First-principles data

Q: What does Boltzmann equation in r2SCAN+U give for ZnCo₃Fe₈O₁₆ (space group #115)?
A: The r2SCAN+U average phonon linewidth-to-frequency ratio at 300 K is 1.8 %.

Task: estimate the Boltzmann equation in r2SCAN+U result for La₂FeAlO₆ (space group #14) (temperature: 300).
Answer: r2SCAN+U average phonon linewidth-to-frequency ratio at 300 K 2.8 % and relative contribution of phonon coherences to the lattice thermal conductivity at 300 K (BTE, r2SCAN+U) 14.39 %

Task: estimate the Boltzmann equation in r2SCAN+U result for ZnNiGe₂O₆ (space group #146) (temperature: 300).
Answer: r2SCAN+U average phonon linewidth-to-frequency ratio at 300 K 1.5 %

Q: What does Boltzmann equation in r2SCAN+U give for Ni9O10 (space group P-1)?
A: The r2SCAN+U average phonon linewidth-to-frequency ratio at 300 K is 1.4 %.

Task: estimate the Boltzmann equation in r2SCAN+U result for NiAsO₃ (space group #162) (temperature: 300).
Answer: r2SCAN+U average phonon linewidth-to-frequency ratio at 300 K 1.4 %

Task: estimate the Boltzmann equation in r2SCAN+U result for Ni4SnGeO8 (space group Immm) (temperature: 300).
Answer: r2SCAN+U average phonon linewidth-to-frequency ratio at 300 K 2.1 % and relative contribution of phonon coherences to the lattice thermal conductivity at 300 K (BTE, r2SCAN+U) 3.64 %

Task: estimate the Boltzmann equation in r2SCAN+U result for MgMo₂O₅ (space group #63).
Answer: r2SCAN+U average phonon linewidth-to-frequency ratio at 300 K 3.0 %

Task: estimate the Boltzmann equation in r2SCAN+U result for Fe₄OF₆ (space group #15).
Answer: r2SCAN+U average phonon linewidth-to-frequency ratio at 300 K 9.4 %